DFT results

* LuNi4Cd (F-43m), (111) surface, ending in half a plane of Cd over 3 Ni: r²SCAN vacuum work function 4.2 eV
* HgCu2SiTe2Se2 (C2), Te vacancy defect: r2SCAN+rVV10 with HSE06 band edges ε(0/-) − Ev 0.50 eV, Ec − ε(0/-) 0.34 eV
* α-quartz SiO2 (P3221), S on O's site next to interstitial Na: HSE06 (remark: S_O–Na_i(+3) may not be converged; the host may rearrange around S_O–Na_i(+3); S_O(+2) may not be converged; the host may rearrange around S_O(+2)) binding energy Eb (EF at the VBM, energy cost of separating the pair) -1.75 eV
* cubic zirconium mononitride (100) surface, outermost layer ZrN, subsurface ZrN: r²SCAN mean in-plane tensile surface stress 3.8 N/m
* BaCl2·H2O (Pnma), interstitial Cl, in the growth that favours it most: r2SCAN with HSE06 band edges midgap formation energy 1.11 eV
* NaH4PO8S (10-1) surface (P2_1), outermost layer NaHO, subsurface O: r2SCAN+rVV10 out-of-plane displacement of outer sodium atoms (positive away from the slab centre) -0.34 angstrom, out-of-plane displacement of outer oxygen atoms (positive away from the slab centre) -0.03 angstrom, out-of-plane displacement of outer hydrogen atoms (positive away from the slab centre) -1.12 angstrom
* yttrium carbodiimide (Y2(CN2)3) (R-3c), Mg-on-Y substitution: r2SCAN with HSE06 band edges (remark: further charges may be stable) zero-phonon line (ZPL) for electron capture at q = 0 3.96 eV, relaxation energy for electron capture in charge state 0 0.85 eV, avg. phonon energy (e⁻ capture at q = 0) 64 meV, lower bound on the electron–phonon coupling strength (Huang–Rhys S) for electron capture at defect charge 0 13.2, classical activation energy for non-radiative electron capture by a centre of charge 0 2.86 eV, emission maximum assuming radiative electron capture by a center of charge 0 3.11 eV
* BiSnBS4 (P21), (001) surface, ending in Bi over S: r2SCAN+rVV10 mean in-plane tensile surface stress 0.0 N/m
* Sc4TeS2 (001) surface (Cmcm), outermost layer half a plane of ScTe, subsurface Sc: r²SCAN mean in-plane tensile surface stress 0.6 N/m
* ZrRhNaO4 (Imma), vanadium-on-Zr substitution: r2SCAN with HSE06 band edges number of unpaired electrons (q = +1) 0.00, number of unpaired electrons (q = 0) 1, number of unpaired electrons (q = -1) 2
* CuGeAsS (R3m), Cr-on-Cu substitution: r2SCAN with HSE06 band edges (remark: further charges may be stable) number of unpaired electrons (q = +1) 4
* bixbyite In2O3 (Ia-3), F on O's site next to Zn on In's site: r²SCAN ε(+/0) − Ev 0.21 eV
* Sc5CP2 (010) surface (Pbam), outermost layer Sc, subsurface P: r²SCAN vacuum work function 3.5 eV
* AlInCu2S4 (I-42m), Si-on-Al substitution: r2SCAN with HSE06 band edges (remark: further charges may be stable) number of unpaired electrons (q = +1) 0.00, number of unpaired electrons (q = 0) 1
* Ca11Al14O32 (C2), O vacancy, site 4c at 0.22 0.3 0.63: HSE06 (remark: further charges may be stable) ε(2+/+) − Ev 2.56 eV, Ec − ε(2+/+) 2.34 eV, ε(+/0) − Ev 3.21 eV, Ec − ε(+/0) 1.69 eV
* layered perovskite lanthanum dititanate (P2_1), La vacancy defect, 2a (0.23, 0.59, 0.4): r2SCAN with HSE06 band edges (remark: further charges may be stable) number of unpaired electrons (q = +3) 0.00, number of unpaired electrons (q = +2) 1, number of unpaired electrons (q = +1) 0.00, number of unpaired electrons (q = -1) 0.00, number of unpaired electrons (q = -3) 0.00
* NiWP (10-10) surface (P-62m), outermost layer half a plane of NiWP, subsurface Ni: r²SCAN out-of-plane displacement of outer phosphorus atoms (positive away from the slab centre) -0.03 angstrom, out-of-plane displacement of outer tungsten atoms (positive away from the slab centre) -0.53 angstrom, out-of-plane displacement of outer nickel atoms (positive away from the slab centre) -0.18 angstrom
* Ti3Sn7O20 (Cmmm), F on O's site, site 8o at 0.2 0 0.3: r2SCAN with HSE06 band edges (remark: further charges may be stable) zero-phonon line (ZPL) for hole capture at q = 0 3.19 eV, E_rel (h⁺ capture at q = 0) 0.75 eV, average phonon energy ⟨ħω⟩ for hole trapping at a defect of charge 0 80 meV, lower-bound Huang-Rhys factor for capture of a hole by the defect with charge 0 9.4, crossing-point barrier for nonradiative multiphonon hole capture by the center in charge state 0 1.98 eV, emission maximum assuming radiative hole capture by a center of charge 0 2.44 eV
* α-trilithium hexafluoroaluminate, Li self-interstitial, at the allowed chemical potentials that minimize its formation energy: r2SCAN with HSE06 band edges (remark: further charges may be stable) formation energy at the VBM for charge state +1 -6.38 eV, formation energy at the VBM for charge state -1 13.75 eV
* chalcopyrite cadmium tin phosphide (I-42d): r2SCAN+rVV10 calculated VBM–CBM gap 0.8 eV; vs experiment: band gap = 1.17 eV (chalcopyrite)
* PtCr3N (001) surface (P-4m2), outermost layer CrPt, subsurface Cr: r²SCAN vacuum work function 4.1 eV
* GaZnLa3Se7 (P6_3), Zn vacancy defect: HSE06 ε(2+/+) − Ev 0.19 eV, Ec − ε(2+/+) 2.26 eV, ε(+/0) − Ev 0.21 eV, Ec − ε(+/0) 2.25 eV, ε(0/2-) − Ev 0.54 eV, Ec − ε(0/2-) 1.92 eV
* monoclinic HfO2 (P21/c), Si on Hf's site: DD-RSH-CAM ε(0/-) − Ev 5.09 eV, Ec − ε(0/-) 1.77 eV, ε(-/2-) − Ev 5.64 eV, Ec − ε(-/2-) 1.23 eV
* ScCrN2 (R-3m), (10-14) surface, ending in ScCrN2 over ScCrN2, from the bulk band edges: r²SCAN EA 2.3 eV